Within PBEsol, F substituting for O (site 1 of 3) in Ca2AlTaO6 (P21/c) (1 in 24) is found to have a substitution energy E_sub of 1.62 eV.
Within PBEsol, Ni_{Co} in Co1 Mn1 V6 (P4/mmm, #123) (substituted fraction x = 1/4) is found to have a substitution energy E_sub of 0.38 eV.
Sc substituting for Ca (12-fold site) in Ca3Pd9B2Ge (P-3) (1 in 9) was studied in PBEsol, where its substitution energy E_sub equals -0.83 eV.
Ni_{Au} (14-fold site) in Au3 Ca1 Y2 (P4/mmm, #123) (substituted fraction x = 1/12) was studied in PET-OMat-S (machine-learned potential), where its substitution energy E_sub equals 1.15 eV.
Within r2SCAN, In_{Si} in Nb2 Si2 Ti1 (P4/mbm, #127) (substituted fraction x = 1/12) is found to have a substitution energy E_sub of 2.64 eV.
Within AM05, Ta_{Sb} in Sb2 Se2 Te1 (R3̄m, #166) (substituted fraction x = 1/14) (remark: doubtful: it includes the strain energy of another functional's geometry) is found to have a substitution energy E_sub of 0.05 eV.
Within HSE06, Al_{As} (next to 6 Cr and 3 Ti) in As1 Cr1 Ti1 (P6̄2m, #189) (substituted fraction x = 1/9) (remark: doubtful: it includes the strain energy of another functional's geometry) is found to have a substitution energy E_sub of -0.92 eV.
Within PET-OMat-S (machine-learned potential), Ni substituting for Pt in VPt2Pd6 (Fmmm) (1 in 6) is found to have a substitution energy E_sub of 0.29 eV.